DFT results

r²SCAN+rVV10 on rescaled rev-vdW-DF2 geometries run on B in place of one Al atom 4.2 Å below the Al/Ru-terminated RuAl(110) surface (remark: the same calculation in rev-vdW-DF2 missed its lab check on pure metals; the slab may have a lower magnetic state) finished: substitution energy (B taken from gaseous BH3 minus 3/2 H2, Al returned to solid Al) = 1.16 eV
DFT-r2SCAN run on Al-for-W substitution in amorphous W36Si14N50, avg. over sites (remark: not checked against measurements; a learned potential made the glass; the glass settled further at some sites) finished: substitution energy (against bulk Al and bulk W) = -1.31 eV
rev-vdW-DF2 run on Ni-terminated δ-Ni2Si(100) with In substituted for one Si atom 3.5 Å below the surface, indices refer to a cell with b < a < c (remark: this method missed its lab check on pure metals; the clean slab may be magnetic) finished: substitution energy (In taken from gaseous InH3 minus 3/2 H2, Si returned to solid Si) = -0.18 eV
rev-vdW-DF2 run on Pt incorporated at one Si lattice site in the surface plane of NiSi(010) with mixed Ni–Si termination, indices refer to a cell with b < a < c (remark: this method missed its lab check on pure metals) finished: substitution energy (Pt taken from solid Pt, Si returned to solid Si) = 0.60 eV, segregation energy (from the like site 5.0 Å deep, negative if this site is favored) = -0.91 eV
BEEF-vdW on rescaled rev-vdW-DF2 geometries run on Br in place of one Ru atom 4.2 Å below the Ru(0001) surface (remark: the same calculation in rev-vdW-DF2 missed its lab check on pure metals) finished: substitution energy (Br taken from gaseous HBr minus ½ H2, Ru returned to solid Ru) = 4.32 eV
r²SCAN+rVV10 on rescaled rev-vdW-DF2 geometries run on W_Si defect 3.8 Å beneath the Co/Si-terminated (110) surface of CoSi2 (remark: the same calculation in rev-vdW-DF2 missed its lab check on pure metals) finished: substitution energy (W taken from solid W, Si returned to solid Si) = 1.16 eV
RPBE on rescaled rev-vdW-DF2 geometries run on substitutional N impurity at a lattice site 2.2 Å beneath the (111) surface of Ir, N displaced from the lattice site after relaxation (remark: the same calculation in rev-vdW-DF2 missed its lab check on pure metals) finished: substitution energy (N taken from gaseous NH3 minus 3/2 H2, Ir returned to solid Ir) = 4.06 eV, segregation energy (from the like site 4.4 Å deep, negative if this site is favored) = -0.67 eV
RPBE on rescaled rev-vdW-DF2 geometries run on Ti in place of one Nb atom 0.7 Å below the Si-terminated NbSi2(10-12) surface (remark: the same calculation in rev-vdW-DF2 missed its lab check on pure metals) finished: substitution energy (Ti taken from solid Ti, Nb returned to solid Nb) = 0.00 eV, segregation energy (from the like site 4.1 Å deep, negative if this site is favored) = -0.12 eV
BEEF-vdW on rescaled rev-vdW-DF2 geometries run on W_Ni defect 4.2 Å beneath the Al/Ni-terminated (110) surface of NiAl (remark: the same calculation in rev-vdW-DF2 missed its lab check on pure metals) finished: substitution energy (W taken from solid W, Ni returned to ferromagnetic solid Ni) = 2.39 eV
RPBE on rescaled rev-vdW-DF2 geometries run on CoSi(100) slab with one Ti atom substituted at the Co site 4.3 Å below its Co/Si-terminated surface (remark: the same calculation in rev-vdW-DF2 missed its lab check on pure metals; the clean slab may be magnetic) finished: substitution energy (Ti taken from solid Ti, Co returned to ferromagnetic solid Co) = 1.39 eV
BEEF-vdW on rescaled rev-vdW-DF2 geometries run on one germanium atom incorporated in MnP-type RhSi at the silicon lattice site 1.4 Å below the (011) surface terminated by silicon, indices refer to a cell with b < a < c (remark: the same calculation in rev-vdW-DF2 missed its lab check on pure metals) finished: substitution energy (Ge taken from solid Ge, Si returned to solid Si) = 0.62 eV, segregation energy (from the like site 4.2 Å deep, negative if this site is favored) = -0.04 eV
DFT-r2SCAN run on Ag on Ti's site in amorphous Ti38B25N37, mean over sites (remark: not checked against measurements; a learned potential made the glass) finished: substitution energy (against bulk Ag and bulk Ti) = 4.11 eV
RPBE on rescaled rev-vdW-DF2 geometries run on substitutional Ti impurity at a lattice site 4.0 Å beneath the (110) surface of Rh (remark: the same calculation in rev-vdW-DF2 missed its lab check on pure metals) finished: substitution energy (Ti taken from solid Ti, Rh returned to solid Rh) = -2.51 eV, segregation energy (from the like site 5.2 Å deep, negative if this site is favored) = -0.09 eV
RPBE on rescaled rev-vdW-DF2 geometries run on Hf in place of one Ir atom 4.4 Å below the Al/Ir-terminated IrAl(110) surface (remark: the same calculation in rev-vdW-DF2 missed its lab check on pure metals) finished: substitution energy (Hf taken from solid Hf, Ir returned to solid Ir) = 1.95 eV
rev-vdW-DF2 run on Si in place of one Ta atom 0.9 Å below the N-terminated ε-TaN(10-11) surface (remark: this method missed its lab check on pure metals) finished: substitution energy (Si taken from solid Si, Ta returned to solid Ta) = 1.73 eV, segregation energy (from the like site 3.3 Å deep, negative if this site is favored) = -0.87 eV
rev-vdW-DF2 run on Si in place of one Ti atom 4.2 Å below the Si-terminated C49-TiSi2(021) surface, axes a < c < b (remark: this method missed its lab check on pure metals; the real surface would probably be partly covered by its own adatoms) finished: substitution energy (Si taken from solid Si, Ti returned to solid Ti) = 4.45 eV
rev-vdW-DF2 run on substitutional O on one Al site 4.0 Å below the Al-terminated Al3Ta(110) surface, O displaced from the lattice site after relaxation (remark: this method missed its lab check on pure metals) finished: substitution energy (O taken from gaseous H2O minus H2, Al returned to solid Al) = 1.88 eV
r²SCAN+rVV10 on rescaled rev-vdW-DF2 geometries run on Sn in place of one Ta atom 3.3 Å below the Si-terminated TaSi2(10-12) surface (remark: the same calculation in rev-vdW-DF2 missed its lab check on pure metals; metastable, as a structure with a displaced host atom lies lower) finished: substitution energy (Sn taken from solid α-Sn, Ta returned to solid Ta) = 4.64 eV
RPBE on rescaled rev-vdW-DF2 geometries run on Mo in place of one Si atom 4.5 Å below the Si-terminated hexagonal MoSi2(10-11) surface (remark: the same calculation in rev-vdW-DF2 missed its lab check on pure metals) finished: substitution energy (Mo taken from solid Mo, Si returned to solid Si) = 2.24 eV
BEEF-vdW on rescaled rev-vdW-DF2 geometries run on N in place of one Sc atom 2.6 Å below the Al/Sc-terminated Al3Sc(111) surface, N relaxes off the site (remark: the same calculation in rev-vdW-DF2 missed its lab check on pure metals) finished: substitution energy (N taken from gaseous NH3 minus 3/2 H2, Sc returned to solid Sc) = 2.33 eV, segregation energy (from the like site 4.9 Å deep, negative if this site is favored) = -0.23 eV
BEEF-vdW on rescaled rev-vdW-DF2 geometries run on substitutional Ga impurity at a lattice site 2.5 Å beneath the (110) surface of Cu (remark: the same calculation in rev-vdW-DF2 missed its lab check on pure metals) finished: substitution energy (Ga taken from gaseous GaH3 minus 3/2 H2, Cu returned to solid Cu) = -1.67 eV, segregation energy (from the like site 3.7 Å deep, negative if this site is favored) = 0.01 eV
rev-vdW-DF2 run on Pt in place of one Ir atom 0.6 Å below the Si-terminated IrSi(011) surface, axes b < a < c (remark: this method missed its lab check on pure metals) finished: substitution energy (Pt taken from solid Pt, Ir returned to solid Ir) = -0.46 eV, segregation energy (from the like site 3.5 Å deep, negative if this site is favored) = -0.15 eV
rev-vdW-DF2 run on F-doped Pd(111) (one substitutional F in the topmost layer), F displaced from the lattice site after relaxation (remark: this method missed its lab check on pure metals) finished: substitution energy (F taken from gaseous HF minus ½ H2, Pd returned to solid Pd) = 1.20 eV, segregation energy (from the like site 4.5 Å deep, negative if this site is favored) = -1.51 eV
r²SCAN+rVV10 on rescaled rev-vdW-DF2 geometries run on C in place of one Rh atom 4.3 Å below the Al/Rh-terminated RhAl(110) surface, C relaxes off the site (remark: the same calculation in rev-vdW-DF2 missed its lab check on pure metals) finished: substitution energy (C taken from gaseous CH4 minus 2 H2, Rh returned to solid Rh) = 7.19 eV